## In6Se3Te2S (Cm), sheet, 1 layer
r2SCAN+D4 results
cleavage energy Ecl: 0.20 J m⁻²

## SnPtS2Se2 (Pm), two-dimensional (2D) nanosheet, 2 layers
MACE-MPA-0+D3(BJ) (machine-learned potential) results
cleavage energy Ecl: 0.50 J m⁻²

## W2MoS5Se (Cm), sheet, 2 layers
SevenNet-0+D3(BJ) (machine-learned potential) results
cleavage energy Ecl: 0.53 J m⁻²

## GeBi2Te4 (R3m), two-dimensional (2D) nanosheet, 1 layer
LDA results
cleavage energy Ecl: 0.35 J m⁻²

## GeSSe (P3m1), two-dimensional (2D) nanosheet, 3 layers
r2SCAN+D3(BJ) results
cleavage energy Ecl: 0.34 J m⁻²

## ZrSiTe (P4/nmm), two-dimensional (2D) nanosheet, 1 layer
r2SCAN+rVV10 results
cleavage energy Ecl: 0.43 J m⁻²

## BiAlS3 (P3m1), two-dimensional (2D) nanosheet, 2 layers
LDA results
cleavage energy Ecl: 0.29 J m⁻²

## ScGe2SbS5 (P3m1), two-dimensional (2D) nanosheet, 1 layer
rVV10 results
cleavage energy Ecl: 0.43 J m⁻²

## BN (P-6m2), sheet, 1 layer
LDA results
cleavage energy Ecl: 0.16 J m⁻²

## MoSeTe (P2_1/m), two-dimensional (2D) nanosheet, 1 layer
PBE+D3(BJ) results
cleavage energy Ecl: 0.53 J m⁻²

## 2H-WSSe, two-dimensional (2D) nanosheet, 1 layer
r2SCAN+D3(BJ) results
cleavage energy Ecl: 0.48 J m⁻²

## HfTaSe4 (C2/m), sheet, 2 layers
PBE+D3(BJ) results
cleavage energy Ecl: 0.55 J m⁻²

## Sb2O2BrI (P4mm), two-dimensional (2D) nanosheet, 2 layers
PBE+D3(BJ) results
cleavage energy Ecl: 0.32 J m⁻²

## WSTe (P63mc), sheet, 2 layers
PET-MAD-S 1.6+D3(BJ) (machine-learned potential) results
cleavage energy Ecl: 0.51 J m⁻²

## 1T-TaS2 (P-3m1), sheet, 1 layer
LDA results
cleavage energy Ecl: 0.31 J m⁻²

## In2SeS (P3m1), two-dimensional (2D) nanosheet, 4 layers
PBE+D3(BJ) results
cleavage energy Ecl: 0.31 J m⁻²